Calculated properties

[SOGGA] YHfNi4Ga2 in P-6m2, hexagonal: electronic density of states near the Fermi level (within about 0.2 eV) = 0.648 states/eV per atom
[MACE-MPA-0 (machine-learned potential)] A15 V3Pt in Pm-3n, cubic: lowest ω_opt(Γ) (< 0 if imaginary) = 75.80 1/cm